DFT results

## Y$_3$InSe$_2$ (Immm)
r2SCAN+rVV10 results
colour parameter L*: 70
colour parameter a*: 0.00
color parameter b*: 5
CIELAB chroma: 5

## Co$_3$P$_2$ (P$\bar{4}$m2)
r2SCAN results
colour parameter L*: 79
colour parameter a*: -1
color parameter b*: 5
CIELAB chroma: 5

## Sr$_2$Pt$_4$Bi$_3$Sb (P$\bar{4}$m2)
r2SCAN+rVV10 results
colour parameter L*: 76
colour parameter a*: 0.00
color parameter b*: 12
CIELAB chroma: 12

## Pd$_5$Ag$_5$Au$_2$ (C2/m)
r2SCAN results
colour parameter L*: 80
colour parameter a*: 1
color parameter b*: 5
CIELAB chroma: 5

## TiNbCrMn (F$\bar{4}$3m)
r2SCAN results
colour parameter L*: 79
colour parameter a*: 0.00
color parameter b*: 0.00
CIELAB chroma: 1

## Sc2RuGe (P4/mmm)
r2SCAN results
colour parameter L*: 76
colour parameter a*: 3
color parameter b*: 1
CIELAB chroma: 4

## TiNi$_3$Pt$_4$ (I4/mmm)
r2SCAN results
colour parameter L*: 83
colour parameter a*: 1
color parameter b*: -3
CIELAB chroma: 3

## Zr$_4$Ir$_2$In$_5$ (P2/m)
r2SCAN results
colour parameter L*: 78
colour parameter a*: 0.00
color parameter b*: 3
CIELAB chroma: 3

## AgAu$_2$Zn$_6$ (C2/m)
r2SCAN results
colour parameter L*: 88
colour parameter a*: 0.00
color parameter b*: 0.00
CIELAB chroma: 0.00

## Mo$_2$MnB$_2$ (Immm)
r2SCAN results
colour parameter L*: 79
colour parameter a*: 1
color parameter b*: 3
CIELAB chroma: 3

## Y4SiSe2S (P2/m)
r2SCAN results
colour parameter L*: 60
colour parameter a*: -3
color parameter b*: 4
CIELAB chroma: 5

## CaPdPtGe2 (P4/nmm)
r2SCAN results
colour parameter L*: 84
colour parameter a*: -1
color parameter b*: 15
CIELAB chroma: 15

## ScRuAl$_2$ (P2$_1$/m)
r2SCAN results
colour parameter L*: 77
colour parameter a*: 2
color parameter b*: 1
CIELAB chroma: 2

## LaSc$_2$Au$_4$Al (R$\bar{3}$m)
r2SCAN results
colour parameter L*: 79
colour parameter a*: 4
color parameter b*: 12
CIELAB chroma: 13

## BaPt$_2$Sb$_2$ (C2/m)
r2SCAN results
colour parameter L*: 72
colour parameter a*: 3
color parameter b*: 8
CIELAB chroma: 8

## Au$_5$InSb (P4/mmm)
r2SCAN results
colour parameter L*: 90
colour parameter a*: -1
color parameter b*: 6
CIELAB chroma: 7

## Sr$_2$PtP$_2$ (C2/m)
r2SCAN results
colour parameter L*: 64
colour parameter a*: 2
color parameter b*: 0.00
CIELAB chroma: 2

## Sr$_3$Ga$_2$Ge$_4$ (C2/m)
r2SCAN results
colour parameter L*: 69
colour parameter a*: -2
color parameter b*: -4
CIELAB chroma: 4

## In$_6$Sn (R$\bar{3}$)
r2SCAN results
colour parameter L*: 94
colour parameter a*: 0.00
color parameter b*: -1
CIELAB chroma: 1

## ordered Hf$_{0.25}$Ti$_{0.75}$Fe (P4/mmm)
r2SCAN results
colour parameter L*: 81
colour parameter a*: 1
color parameter b*: 0.00
CIELAB chroma: 1

## MgAg$_3$Sn (Cmcm)
r2SCAN results
colour parameter L*: 85
colour parameter a*: 1
color parameter b*: 1
CIELAB chroma: 2

## Ti2NiP (P21/m)
r2SCAN results
colour parameter L*: 75
colour parameter a*: -1
color parameter b*: -1
CIELAB chroma: 1

## Sc$_2$ZrSnN (P4/mmm)
r2SCAN results
colour parameter L*: 70
colour parameter a*: 12
color parameter b*: 5
CIELAB chroma: 13

## La$_3$ScAl$_8$ (R3m)
r2SCAN results
colour parameter L*: 83
colour parameter a*: -2
color parameter b*: 2
CIELAB chroma: 2